Computed values

HfV3O6 in R-3, on the lattice of HfNb3O6 / HSE06 hybrid DFT / net magnetic moment μ 0.60 μ_B/atom
Ca<sub>2</sub>AlGaN<sub>2</sub> in Ima2, no. 46 / r2SCAN meta-GGA / volume per atom 16.0 Å3/atom
Ga<sub>2</sub>AlN<sub>2</sub>P in Imm2, no. 44, (010)-plane biaxial strain: +1%, cell clamped out of plane / DFT (PBEsol) / 50th-percentile optical transition energy 5.444 eV / elastic strain energy 2.619 meV per atom / mean in-plane stress σ<sub>∥</sub> (positive = tensile) 3.113 GPa
Sn<sub>2</sub>GeC in P-6m2, no. 187 / MS2 / N(E) within ~0.2 eV of E<sub>F</sub> 0.361 states/eV per atom
Fe<sub>4</sub>PtPd in F-43m, no. 216 / DFT-LDA / volume per atom 11.9 Å3/atom
Ca2RuPdZn in Imm2 / PET-OMat-S (machine-learned potential) (remark: without LO-TO splitting) / highest-frequency Γ mode without LO–TO splitting 230 cm⁻¹
FeIr<sub>4</sub>In<sub>3</sub> in P4/mmm, no. 123, using the FeIr<sub>4</sub>Al<sub>3</sub> cell parameters / r2SCAN-L / net magnetic moment μ 0.51 μ_B/atom
BaPd<sub>2</sub>Zn in Pmmn, no. 59 / r2SCAN+SOC (remark: doubtful: it includes the strain energy of another functional's geometry) / formation energy from the elements -0.59 eV atom⁻¹
La<sub>2</sub>Ru<sub>2</sub>GaSi in P4mm, no. 99 / PET-OMat-S (machine-learned potential) / Hill-averaged shear modulus G<sub>H</sub> 28.97 GPa / VRH Young's modulus 74.23 GPa / elastic modulus C<sub>11</sub> 140.9 GPa / elastic modulus C<sub>12</sub> 57.06 GPa / elastic modulus C<sub>13</sub> 29.29 GPa / elastic modulus C<sub>33</sub> 57.91 GPa
LiFeBr<sub>2</sub>I<sub>2</sub> in C2, no. 5, (001) plane strained biaxially by +1.5% / rSCAN / theoretical band-gap energy 1.58 eV
Zn3GeO in Pm-3m / WC / theoretical band-gap energy 0.00 eV
Mg<sub>6</sub>S<sub>4</sub>SeTe in Cm, no. 8 / BEEF-vdW / average electron effective mass 0.25 m₀
Fe<sub>6</sub>Co in R-3m, no. 166, at a pressure of 4.5 GPa / rVV10 / volume per atom 11.3 Å3/atom
TePCl in P3m1, no. 156 / DFT-LDA / lowest zone-centre optic mode frequency (negative when imaginary) 112.9 cm⁻¹
B-Ta<sub>2</sub>O<sub>5</sub>, (001)-plane biaxial strain: +1.5%, cell clamped out of plane / r2SCAN meta-GGA / theoretical band-gap energy 3.47 eV [lab value: unstrained Ta2O5 (phase not stated): band gap = 4.2 eV (300 K)]
MgCoIr<sub>2</sub>B in P4/mmm, no. 123 / r2SCAN meta-GGA / crystal density 12.48 g/cm^3 / mean nearest-neighbour distance 2.143 angstrom / lattice constant a 4.070 angstrom / c-axis length 3.844 angstrom / average of the 2 shortest interatomic distances from the Ir site 2.035 angstrom
ferroelectric LiTaO<sub>3</sub> / HSE06 hybrid DFT / theoretical minimum vertical band gap 5.339 eV [lab value: smallest direct gap = 4.9 eV (298 K)]
Rh<sub>7</sub>Cd in Fm-3m, no. 225, using the Rh<sub>7</sub>In cell parameters / DFT-LDA / N(E) within ~0.2 eV of E<sub>F</sub> 1.268 states/eV per atom
Lu<sub>2</sub>Si<sub>2</sub>O<sub>7</sub> in C2/m, no. 12 / r2SCAN meta-GGA / formation energy from the elements -3.52 eV atom⁻¹
Pt<sub>9</sub>AuSn<sub>2</sub> in P4/mmm, no. 123, (001)-plane biaxial strain: +3%, cell clamped out of plane / HSE06 hybrid DFT / N(E) within ~0.4 eV of E<sub>F</sub> 0.666 states/eV per atom / elastic strain energy 38.61 meV per atom / mean in-plane stress σ<sub>∥</sub> (positive = tensile) 11.75 GPa
La5Ni2Sn4 in Pbam / DFT (PBE) / net magnetic moment μ 0.00 μ_B/atom
Ti<sub>4</sub>CrMoNi<sub>2</sub> in P4/mmm, no. 123 / r2SCAN meta-GGA / elastic modulus C<sub>33</sub> 286.7 GPa / elastic modulus C<sub>44</sub> 48.22 GPa / Hill-averaged Poisson ratio 0.351 / polycrystalline longitudinal sound velocity 6.066 km/s / transverse wave speed c<sub>T</sub> in a polycrystalline solid 2.903 km/s / Debye characteristic temperature from elastic data 402.6 K
Pt<sub>2</sub>Al<sub>3</sub> in P-3m1, no. 164, uniaxial strain ε = -1.2% along [0001] / r2SCAN meta-GGA / lowest zone-centre optic mode frequency (negative when imaginary) 114.3 cm⁻¹
ZrNi2Sb2 in I4/mmm / MS-PBEl / N(E) within ~0.2 eV of E<sub>F</sub> 0.505 states/eV per atom